We ran r2SCAN on the (100) surface of Ti4MoCo (space group Cmmm) and found that its work function is 4.32 eV. When Y2Hf2N3 (space group R-3m) is calculated with r2SCAN, the density is 9.14 g/cm³, the energy above competing phases is 123 meV/atom, the cohesive energy is 6.64 eV/atom and the states at Fermi level is 0.49 per eV per atom. We ran r2SCAN on GaTiN2 (space group P4/mmm) and found that its density is 6.27 g/cm³, its energy above competing phases is 397 meV/atom, its cohesive energy is 5.18 eV/atom and its states at Fermi level is 0.33 per eV per atom. When Ta3AlC2 MAX phase is calculated with r²SCAN+DMFT at 600 K with a fixed double counting, paramagnetic, the paramagnet's gap by DMFT is 0.0 eV, the mass enhancement by DMFT is 1.06, the instantaneous local moment by DMFT is 1.658 μB and the lasting local moment by DMFT is 0.00 μB. When G-phase Zr6Co16Ge7 is calculated with r²SCAN+DMFT at 600 K with a fixed double counting, paramagnetic, the paramagnet's gap by DMFT is 0.0 eV, the mass enhancement by DMFT is 1.43, the electronic heat capacity coefficient γ by DMFT, per formula unit is 88.8 mJ/(mol K²), the largest instantaneous local moment along one axis by DMFT is 1.41 μB and the paramagnet's largest lasting local moment along one axis by DMFT is 0.26 μB. When Sr3Mg2Al9 (space group Immm) is calculated with r2SCAN, the volume is 22.8 Å³ per atom. When Sr2Cu3O5 (space group Cmmm) is calculated with r2SCAN, the magnetic moment is 0.00 μB per atom. We ran r2SCAN on the (01-18) surface of Fe5Ni2 (space group R-3m) and found that its work function is 4.06 eV.